sapphire (alumina), H_i-Si_Al pair, charge 0, C1 symmetry, local vibrational mode: the highest of 3, mainly a stretch of Si-H
functional: r2SCAN
remark: the structure may be metastable in r2SCAN
fractional contribution of the defect's hydrogen atom to the kinetic energy of the mode: 0.97
fractional contribution of the defect's silicon atom to the kinetic energy of the mode: 0.03
polar angle θ of the displacement relative to c (defect H): 41 °

SiMe3F adsorbed on amorphous SiO2 with 4.1 OH per nm², coverage 0.69 per nm², intact
functional: HSE06-D3//r²SCAN+rVV10
remark: the same calculation in r2SCAN+rVV10 missed its lab check; one small patch, and a learned potential made the glass; the surface is metastable, as it has a lower form
ΔE_ads (negative means binding): -0.95 eV

Si0.5Ge0.5(100)-(2×1) with one F per dimer atom, etch step F2(g) → F (on a further Si) + F (on its neighbour Si and a further Ge), with the surface's Si-Ge parted (the first reaction of F2 near the Si-Ge dimer bond of (*Ge)(*GeF)(*Si)SiF), at a site where one Si atom starts bonded to F at 1.59, Si at 2.36, Ge at 2.39, Ge at 2.47 Å, 1.22 nm² cell
functional: RPBE//r²SCAN+rVV10
remark: not checked against measurements; one random arrangement of the alloy
adsorption energy E_ads prior to reaction, with negative values for exothermic adsorption: 0.26 eV
product energy with respect to the separated reactants: -4.69 eV

Ru(0001)-(2×2) with 0.25 ML of O in hcp sites, C atom (in C8H10O2Ru; bonded to 3 H and C; one of 2 alike) of the adsorbed product of the step Ru(dmbd)(CO)3 → Ru(dmbd)(CO)2* + CO* (dmbd = 2,3-dimethylbutadiene), coverage 0.99 per nm²
functional: PBEsol ΔSCF on r²SCAN+rVV10 geometries
remark: not checked against measurements; the product may have lower forms
core-level C 1s binding-energy shift (relative to C bonded to 3 H and C in gaseous Ru(dmbd)(CO)3, after adding the adsorbate-free surface's work function): -1.20 eV